Simulation summary

Formula; Symmetry; Case; Theory; Remark; Result; observed
Si2N3H; Cmc21; -; r²SCAN+rVV10; -; bulk modulus 112 GPa; -
BaW2O6; C2/m; (001) surface; r²SCAN; -; surface energy 0.83 J m-2; -
TiN; -; -; anisotropic Eliashberg theory in r²SCAN; -; superconducting transition temperature from anisotropic Eliashberg theory with the r2SCAN functional 12.1 K; superconducting temperature 5.5 K (NaCl type, 4% vacancies)
Mg2Cd3TeS4; P21; -; r²SCAN; -; formation enthalpy -1.06 eV/atom; -
double perovskite Ca2MgWO6; -; -; HSE06; -; calculated smallest direct band-gap energy Eg,dir 4.96 eV; -
K2AgF4; Cmce; -; r²SCAN+DMFT at 600 K; -; DMFT fractional weight of one magnetic ion species in the states at the poorer gap edge 63 %; -
Pr3OsSi; Fmmm; -; r²SCAN; "4f moments left out; the magnetic order is undecided"; "site magnetic moment (max.) 0.08 Bohr magnetons; saturation magnetisation μ_0M_s 0.05 T; magnitude of the spin polarization at the Fermi level 17 %"; -
CuZnP4O12; C2/c; -; r²SCAN+U; -; net magnetization 0.00 μ_B/atom; -
MgPtO3; R3c; -; r²SCAN; -; bulk modulus 201 GPa; -
Ge2SeS; Pmc21; -; r²SCAN+rVV10; -; bulk modulus 30 GPa; -
Rb2SnTe5; I4/mcm; -; r²SCAN+rVV10; -; bulk modulus 20 GPa; -
RbMgI3; P63/mmc; (21-30) facet; r²SCAN+rVV10; -; surface energy 0.18 J m-2; -